CH4 adsorbed on bare bixbyite In2O3(111), coverage 0.56 per nm², intact | r2SCAN+rVV10 | surface distortion energy 0.00 eV | adsorbate deformation energy 0.00 eV | adsorbate-surface interaction energy relative to the deformed fragments -0.32 eV | nonlocal correlation contribution to the adsorption energy (dispersion) -0.14 eV | change in vibrational zero-point energy (ZPE) due to adsorption 0.03 eV | top harmonic vibrational wavenumber of the adsorbate 3141 cm^-1
hydroxylated monoclinic HfO2(-111), with 2.3 terminal OH and 2.3 bridging OH per nm², reaction O-H* + AlMe2(OiPr) → O-AlMe(OiPr)* + CH4 (first ligand exchange), 1.31 nm² cell | transition-state theory on r2SCAN+rVV10 (remark: this method missed its lab check on barriers) | log10 k for the surface reaction of the adsorbed reactant (k in s⁻¹, 100 °C) 5.7 | log10 k for the surface reaction of the adsorbed reactant (k in s⁻¹, 200 °C) 7.2 | log10 k for the surface reaction of the adsorbed reactant (k in s⁻¹, 300 °C) 8.3 | log10 k for the surface reaction of the adsorbed reactant (k in s⁻¹, 400 °C) 9.0
amorphous InGaZnO4 generated with a cooling rate of 3 K/ps, In atom (neighbours O at 2.06, 2.07, 2.17, 2.21 and 2.49 Å; nearest metal Zn at 3.09 Å; 2.6 Å from the defect) at an O vacancy (charge +1; the missing O was bonded to 2 In, 1 Ga and 1 Zn; nearest metals Ga at 1.5 Å, Zn at 2.0 Å, In at 2.1 Å, In at 2.6 Å and Zn at 3.3 Å) | HSE06 on r2SCAN geometries (remark: a learned potential made the glass; this form is never the stable one in HSE06) | s contribution to the local spin moment in the PAW sphere 0.003 electrons | p component of the local spin magnetization in the PAW sphere 0.001 electrons | d-orbital spin population in the atom's PAW sphere 0.001 electrons
SiH2N(CH3)2* dissociation to SiHN(CH3)2* + H* at the (110) surface of molybdenum | rev-vdW-DF2 | Si–H distance in the transition state, breaking bond 2.06 angstrom | TS imaginary mode frequency with a frozen slab (absolute value) 518 cm^-1 | Q_ads^TS (Bader, net) -0.57 e | ΔE_ZPE‡ for the forward reaction -0.08 eV
oxygen vacancy in an O-rich Mo(110)/a-SiO2/Mo(110) stack (1.8 additional O per nm²), distance to the outermost electrode plane 7.7 Å, interface 2, in am-SiO2, coordination 2 Si, sheet density 8.9×10¹³ cm⁻² | LAK (remark: one site in one model) | charge state adopted at the electrode's Fermi energy 0.00 e | change in the electrode's Bader electron count caused by the defect -0.03
bare (110) surface of rutile TiO2, O atom (in ClMoO2; bonded to Mo) of the adsorbed product of the step MoO2Cl2 → MoO2Cl* + Cl*, adsorbed at a surface density of 0.87 × 10¹⁴ per cm² | HSE06 ΔSCF on r2SCAN+rVV10 geometries (remark: not checked against measurements; the product may have lower forms) | O 1s core-level shift (CLS) from the line of O bound to Mo in gas-phase MoO2Cl2 -1.55 eV
Co–Zr pair (neutral atoms, isolated), lowest electronic state obtained, classical binary collision, repulsive part of the potential only, energy in the centre-of-mass frame | scalar-relativistic r2SCAN (remark: not checked against measurements) | σMT(E = 100 eV) 3.54 Å² | σMT(E = 300 eV) 2.32 Å² | σMT(E = 1000 eV) 1.35 Å² | σMT(E = 3000 eV) 0.710 Å²
OH-terminated amorphous SiO2 (4.1 OH nm⁻²), reaction O-H* + Ru(C6H6)(chd) → O-Ru(C6H6)(chd·H)* (Ru(C6H6)(chd) = (benzene)(1,3-cyclohexadiene)ruthenium) at a full inhibitor layer of bis(dimethylamino)dimethylsilane (bound by SiMe2(NMe2)2 + H* → SiC4H12N* + C2H7N; 2.1 per nm²), in-plane cell area 1.45 nm² | rev-vdW-DF2//r2SCAN+rVV10 (remark: not checked against measurements; one patch of a glass that a learned potential made; the slab has a lower form) | energy of the transition state with respect to the separated reactants 1.62 eV | reaction barrier from the adsorbed state 2.31 eV | ETS(inhibited) − ETS(uninhibited), each at its best site 1.85 eV | reaction energy with the products still adsorbed, referenced to the separated reactants 0.83 eV
CoSi2 (space group #225), Mg at an interstitial site (Mg_i) | DFT (PBEsol) (remark: not checked against measurements) | defect formation energy relative to the lowest-energy Mg site at the Co-rich limit where a native defect becomes spontaneous 0.11 eV | defect formation energy relative to the lowest-energy Mg site at the Si-rich limit where a native defect becomes spontaneous 0.00 eV | formation energy relative to the most stable Mg site, at the midpoint of the chemical potential range 0.00 eV
adsorbate-free Ir(111), Co atom (in C5H5Co; bonded to 5 C, and to 3 Ir of the surface) of reacted CoCp(CO)2 (split into C5H5Co (on Ir) and 2 × CO (on Ir)), adsorbed at a surface density of 0.98 × 10¹⁴ per cm² | PBEsol ΔSCF on r2SCAN+rVV10 geometries (remark: not checked against measurements; other products may be lower; less sure for a transition metal in a compound) | core-level Co 2p3/2 binding-energy shift (relative to Co bonded to 7 C in gaseous CoCp(CO)2, after adding the adsorbate-free surface's work function) -2.33 eV
an isolated pair of neutral B atoms, lowest electronic state found, relative to the separate atoms | scalar-relativistic ωB97M-V (remark: not checked against measurements) | two-body interaction energy at 0.05 Å separation 5357.8 eV | two-body interaction energy at 0.07 Å separation 3455.4 eV | two-body interaction energy at 0.1 Å separation 2108.1 eV | two-body interaction energy at 0.125 Å separation 1516.7 eV | two-body interaction energy at 0.15 Å separation 1139.4 eV | two-body interaction energy at 0.2 Å separation 691.5 eV
In-Ga-Zn oxide (amorphous, 4:1:1 metal atomic ratio), O atom (neighbours Ga at 1.83 Å (which has 5 O), In at 2.09 Å (6 O), In at 2.18 Å (5 O)), non-defective cell, melt-quench realization 3, spectrum broadened by 1 eV, photon energies calibrated using the experimental ZnO peak | r2SCAN with a full core hole (remark: not checked against measurements; a learned potential made the glass) | O K-edge XAS peak cross-section (1st of 3 peaks) 0.84 Mb | oxygen K-edge photoabsorption cross section at peak 2 of 3 1.01 Mb | O K-edge XANES peak cross-section (peak 3 of 3) 0.32 Mb